DFT results

compound, space group, method, remark, energy of mixing from MnIrCoPb and MnIrCoSi in the F-43m structure [meV/atom]
orthorhombic Mn3Ir3Co3PbSi2, Imm2, MACE-MPA-0 (machine-learned potential), doubtful: the cell and its end members may not have kept one structure, 7.040